{"compound": "La2Rh3AuGa4", "space_group": "P-4m2", "system": "neutral Ga vacancy (site 1 of 3), 30-atom cell", "method": "DFT (r2SCAN)", "mean outward shift of the defect site's first shell of neighbours [Å]": -0.642, "largest shift of a host atom [Å]": 0.660}
{"compound": "As₂BaNa₄", "space_group": "R3̄m", "system": "V(As)× center, 28-atom cell", "method": "DFT (r2SCAN)", "mean outward shift of the defect site's first shell of neighbours [Å]": 0.067, "largest shift of a host atom [Å]": 0.300}
{"compound": "HfN₂Ti", "space_group": "P6₃/mmc", "system": "V(Ti)× center, 32-atom cell", "method": "DFT (r2SCAN)", "mean outward shift of the defect site's first shell of neighbours [Å]": 0.098, "largest shift of a host atom [Å]": 0.148}
{"compound": "Li₂Na₂P₂Sr", "space_group": "R3̄m", "system": "V(P)× center, 49-atom cell", "method": "DFT (r2SCAN)", "mean outward shift of the defect site's first shell of neighbours [Å]": 0.124, "largest shift of a host atom [Å]": 0.139}
{"compound": "aluminum thiophosphate (AlPS₄)", "space_group": "C2/m", "system": "V(S)× center (3-fold site), 48-atom cell", "method": "r2SCAN+D3(BJ)", "remark": "doubtful: a label or description may not fit the structure that was computed", "mean outward shift of the defect site's first shell of neighbours [Å]": -0.400}
{"compound": "Ge₇SnTe₈", "space_group": "Pm", "system": "Te(Ge)× center (site 1 of 5), 32-atom cell", "method": "DFT (r2SCAN)", "mean outward shift of the defect site's first shell of neighbours [Å]": 0.143, "largest shift of a host atom [Å]": 0.285}
{"compound": "YSc3C2S2", "space_group": "P3m1", "system": "neutral C-on-S antisite (next to 3 Sc and 3 Y), 32-atom cell", "method": "DFT (r2SCAN)", "mean outward shift of the defect site's first shell of neighbours [Å]": -0.117, "largest shift of a host atom [Å]": 0.138}
{"compound": "GaIn₅P₄Sb₂", "space_group": "P3m1", "system": "V(In)× center (site 3 of 5), 36-atom cell", "method": "DFT (r2SCAN)", "mean outward shift of the defect site's first shell of neighbours [Å]": -0.521, "largest shift of a host atom [Å]": 0.620}
{"compound": "RuNi6Zn", "space_group": "P4/mmm", "system": "neutral Ru-on-Zn antisite, 32-atom cell", "method": "DFT (r2SCAN)", "mean outward shift of the defect site's first shell of neighbours [Å]": -0.009, "largest shift of a host atom [Å]": 0.030}
{"compound": "C₈Si₅Ta₃", "space_group": "Pm", "system": "V(Si)× center (site 4 of 5), 32-atom cell", "method": "DFT (r2SCAN)", "mean outward shift of the defect site's first shell of neighbours [Å]": 0.213, "largest shift of a host atom [Å]": 0.264}
{"compound": "Be₁₂Nb", "space_group": "I4/mmm", "system": "V(Be)× center (12-fold site), 52-atom cell", "method": "DFT (r2SCAN)", "mean outward shift of the defect site's first shell of neighbours [Å]": 0.007, "largest shift of a host atom [Å]": 0.084}
{"compound": "Cu₅Rh₃", "space_group": "R3̄m", "system": "Rh(Cu)× center (site 2 of 3), 32-atom cell", "method": "DFT (r2SCAN)", "mean outward shift of the defect site's first shell of neighbours [Å]": 0.012, "largest shift of a host atom [Å]": 0.021}
{"compound": "BaCaMnTe₃", "space_group": "Cmcm", "system": "Ca(Ba)× center, 36-atom cell", "method": "hybrid DFT (HSE06)", "remark": "not the ground state", "mean outward shift of the defect site's first shell of neighbours [Å]": -0.099, "largest shift of a host atom [Å]": 0.107}
{"compound": "In3AlP3As", "space_group": "Cm", "system": "neutral In-on-P antisite (site 1 of 2), 32-atom cell", "method": "DFT (r2SCAN)", "mean outward shift of the defect site's first shell of neighbours [Å]": 0.189, "largest shift of a host atom [Å]": 0.299}
{"compound": "Al₂BInP₄", "space_group": "Pm", "system": "V(P)× center (site 4 of 4), 32-atom cell", "method": "DFT (r2SCAN)", "mean outward shift of the defect site's first shell of neighbours [Å]": 0.203, "largest shift of a host atom [Å]": 0.671}
{"compound": "AlCuZn₂", "space_group": "I4/mmm", "system": "Cu(Al)× center, 36-atom cell", "method": "DFT (r2SCAN)", "mean outward shift of the defect site's first shell of neighbours [Å]": -0.032, "largest shift of a host atom [Å]": 0.055}